DFT results

| Formula | Case | Functional | Remark | Result |
|---|---|---|---|---|
| bare Ru(0001) slab | reaction C2F3O2* + H2O → CF3COOH + OH* at a full inhibitor layer of CF3COOH (bound by CF3COOH → C2O2F3* + ½ H2; 6.3 per nm²), 1.57 nm² cell, gas at 10 Pa | transition-state theory on rev-vdW-DF2//r2SCAN+rVV10 | r2SCAN+rVV10 missed its lab check on layers' densities and losses | Arrhenius activation energy of the surface reaction starting from the adsorbed state at 250 °C 1.10 eV; log10 of the rate constant from the adsorbed state in s⁻¹ at 250 °C 2.4; log10 of the back-reaction rate constant in s⁻¹ at 250 °C 11.6; log10 of the reaction probability at 250 °C -5.7 |
| bare W(110) | reaction HfCl4 → HfCl3* + Cl* at a full inhibitor layer of octylphosphonic acid (bound by OctPO3H2 → PC8H18O3* + ½ H2; 5.4 per nm²), less one molecule per cell,, 1.48 nm² cell, gas at 10 Pa | transition-state theory on r2SCAN+rVV10 | not checked against measurements; a structure isn't fully relaxed; an upper limit; from a constrained structure, not a true saddle; the reference layer relaxed to a lower form; the top may be a constrained point on the way into the layer; the true top may be higher; with estimated vibrations | Arrhenius activation energy of the surface reaction starting from the adsorbed state at 250 °C 1.85 eV; lg(A/s⁻¹) for the forward reaction of the adsorbed reactant, T = 250 °C 11.6; log10 of the rate constant from the adsorbed state in s⁻¹ at 250 °C -6.2; log10 of the reaction probability at 250 °C -19.9 |